Computed values

Calculations on a two-dimensional (2D) nanosheet of Cl1 I1 Pd1 Se1 (P1̄, No. 2) (1 monolayer) with r2SCAN+rVV10 yield an average nearest-neighbor distance of 2.446 Å, a thickness d from the bottommost to the topmost atom of 6.959 Å, an a of 4.114 Å and a b-axis lattice constant of 6.412 Å.
With TM, we obtain for Rh substituting for Ca in CaAl2O4 (P21/m) (1 in 4) a net spin magnetization integrated over the cell of 3.001 μB and a largest single-site spin moment (m_max) of 2.299 μB.
Calculations on a neutral Zn-site vacancy (site 4 of 5) in S4 Se3 Te1 Zn8 (Pmm2, No. 25) (32-atom simulation cell) with LDA yield a computed max. energy gap near E_F of 1.089 eV and a computed E_gap (HOMO-LUMO) of 0.000 eV.
Calculations on Hf1 S2 Se3 Sn2 Te1 (Cm, No. 8) with rev-vdW-DF2 yield a density of states within about 0.4 eV of the Fermi energy of 0.242 states/eV per atom and a ΔH_mix relative to HfSn₂S₂Se₄ (Cm) and HfSn₂S₂Te₄ (Cm) of -3.037 meV per atom.
With PET-MAD-S 1.6 (machine-learned potential), we obtain for a neutral Sr vacancy (8-fold site) in Sr4Mg3Al (P4/mmm) (32-atom cell, from the pure elements) an energy of formation of 1.26 eV.
Calculations on Bi1 Ga2 P1 (I4̄2d, No. 122) with r2SCAN yield a volume per atom of 25.3 Å3/atom.
Calculations on Po1 Sn1 (110) (F4̄3m, No. 216) (slab thickness = 5.1 Å) with HSE06 yield a computed direct band gap of 1.603 eV.
Calculations on Cu1 Ga1 Zn3 (100) (Cmcm, No. 63) (slab thickness = 6.4 Å) with PET-OMat-S (machine-learned potential) yield a surface energy per unit area of 0.72 J m-2.
Calculations on Al substituting for Si in K2SiAs2 (Ibam) (1 in 10) with HSE06 (remark: doubtful: the k-mesh, or the interpolation on it, may be too coarse) yield a substitutional energy of 0.04 eV.
With HSE06, we obtain for a (110)-oriented slab of Mo1 P1 (roughly 8 angstroms thick) an E_vac − E_F of 4.43 eV.
Calculations on Li1 S2 Y1 (101) (I4₁/amd, No. 141) (slab thickness = 9.7 Å) with WC (remark: doubtful: it includes the strain energy of another functional's geometry) yield a surface energy per unit area of 0.61 J m-2.
Calculations on a neutral Fe antisite on the La site in Fe1 La2 Na1 O6 (R3̄, No. 148) (30-atom simulation cell) with PBEsol yield a net spin magnetization integrated over the cell of 14 μB and a largest single-site spin moment (m_max) of 3.760 μB.